Simulation summary

According to r2SCAN + defect scattering theory, titanium on the tantalum site in TaSi2 (space group P6_222) (remark: not checked against measurements) has a direction-averaged residual resistivity per atomic percent in the dilute limit of 6.44 μΩ cm per at.%, a residual resistivity increase per at.% of defects along [100], dilute limit of 8.29 μΩ cm per at.% and an out-of-plane (c-axis) residual resistivity per at.%, dilute limit of 2.75 μΩ cm per at.%. According to RPBE + defect scattering theory, a carbon interstitial defect in Ta (space group Im-3m) has a residual resistivity increase per at.% of defects, dilute limit of 5.07 μΩ cm per at.%. According to RPBE + defect scattering theory, sulfur on the aluminum site in NiAl (space group Pm-3m) (remark: not checked against measurements; another form has nearly the same energy) has a residual resistivity increase per at.% of defects, dilute limit of 7.92 μΩ cm per at.%. At the PBEsol + defect scattering theory level, copper on the cobalt site in CoSi (space group P2_13) (remark: not checked against measurements; only the initial slope, as a whole at.% may add far less; may not be converged with the cell's size) shows a residual resistivity increase per at.% of defects, dilute limit of 242 μΩ cm per at.%. At the LAK + defect scattering theory level, substitutional F (F_W) in the off-centre configuration in W (space group Im-3m) (remark: spin-orbit coupling would change it) shows a residual resistivity increase per at.% of defects, dilute limit of 19.9 μΩ cm per at.%. According to LAK + defect scattering theory, platinum on the nickel site in NiSi (space group Pnma) (remark: not checked against measurements) has a direction-averaged residual resistivity per atomic percent in the dilute limit of 1.98 μΩ cm per at.%. According to r2SCAN + defect scattering theory, a substitutional silver atom in Mo (space group Im-3m) has a residual resistivity increase per at.% of defects, dilute limit of 6.10 μΩ cm per at.%. At the r2SCAN + defect scattering theory level, interstitial C in TiSi2 (space group Cmcm) (remark: not checked against measurements) shows a direction-averaged residual resistivity per atomic percent in the dilute limit of 22.5 μΩ cm per at.%, a residual resistivity increase per at.% of defects along [100], dilute limit of 13.4 μΩ cm per at.%, a b-axis residual resistivity per atomic percent in the dilute limit of 37.0 μΩ cm per at.% and an out-of-plane (c-axis) residual resistivity per at.%, dilute limit of 17.2 μΩ cm per at.%. At the PBEsol + defect scattering theory level, rhenium on the silicon site in CoSi2 (space group Fm-3m) (remark: not checked against measurements) shows a residual resistivity increase per at.% of defects, dilute limit of 16.4 μΩ cm per at.%. According to PBEsol + defect scattering theory, fluorine on the aluminum site in RuAl (space group Pm-3m) (remark: not checked against measurements) has a residual resistivity increase per at.% of defects, dilute limit of 5.45 μΩ cm per at.%. According to RPBE + defect scattering theory, nickel on the silicon site in RuSi (space group Pm-3m) (remark: not checked against measurements; it's magnetic in only some functionals) has a residual resistivity increase per at.% of defects, dilute limit of 30.6 μΩ cm per at.%. According to PBEsol + defect scattering theory, B on Si's site in NbSi2 (space group P6222) (remark: not checked against measurements) has a direction-averaged residual resistivity per atomic percent in the dilute limit of 4.79 μΩ cm per at.%. At the PBEsol + defect scattering theory level, a silicon-on-nickel antisite in Ni2Si (space group Pnma) (Ni 4c site with nearest-neighbor Si at 2.29 Å) (remark: not checked against measurements) shows a direction-averaged residual resistivity per atomic percent in the dilute limit of 20.6 μΩ cm per at.%. According to PBEsol + defect scattering theory, off-center Cl on the Al site in AlHf (space group Cmcm) (remark: not checked against measurements) has a direction-averaged residual resistivity per atomic percent in the dilute limit of 26.1 μΩ cm per at.%. At the LAK + defect scattering theory level, interstitial N in Zr3Al (space group Pm-3m) (remark: not checked against measurements) shows a residual resistivity increase per at.% of defects, dilute limit of 29.8 μΩ cm per at.%. At the r2SCAN + defect scattering theory level, chlorine on the lutetium site in Al2Lu (space group Fd-3m) (remark: not checked against measurements) shows a residual resistivity increase per at.% of defects, dilute limit of 32.9 μΩ cm per at.%.